Computed values

When a Zn atom (bonded to 4 O; 2.67 Å from the defect) at interstitial H (charge +1; as a hydroxyl; nearest metals Zn at 2.3 Å, Zn at 2.6 Å, Zn at 2.6 Å, Zn at 2.7 Å and Ga at 2.8 Å) in a-InGaZnO4 is calculated with r2SCAN (remark: such values missed their lab check; a learned potential made the glass), the ⁶⁷Zn quadrupolar coupling constant C_Q is 29.1 MHz and the quadrupolar asymmetry is 0.33.

When a Zn atom (bonded to 4 O at 1.97 to 2.07 Å) in non-crystalline In–Ga–Zn oxide with [In]:[Ga]:[Zn] = 1:1:4 (defect-free quenched configuration #2) is calculated with r²SCAN with semicore states (remark: such values missed their lab check; a learned potential made the glass; the sign means little, as η is near 1), the ⁶⁷Zn quadrupolar coupling constant C_Q is 16.9 MHz.

When a Zn atom (bonded to 5 O at 1.92 to 2.19 Å) in non-crystalline In–Ga–Zn oxide with [In]:[Ga]:[Zn] = 2:1:3 (defect-free quenched configuration #1) is calculated with LAK on r²SCAN geometries (remark: such values missed their lab check; a learned potential made the glass), the ⁶⁷Zn quadrupolar coupling constant C_Q is -28.3 MHz.

When a Zn atom (bonded to 5 O; 2.77 Å from the defect) at interstitial H (charge -1; as a hydroxyl; nearest metals In at 2.3 Å, In at 2.7 Å, Zn at 2.8 Å, In at 2.8 Å and Zn at 3.0 Å) in amorphous indium-zinc oxide (1:1 In:Zn) is calculated with HSE06 on r²SCAN geometries (remark: such values missed their lab check; a learned potential made the glass; it may ionize in a larger cell; metals trap two of the electrons, and in HSE06 such forms are almost never as stable as charge +1; includes a lasting rearrangement of the glass), the ⁶⁷Zn quadrupolar coupling constant C_Q is -11.2 MHz.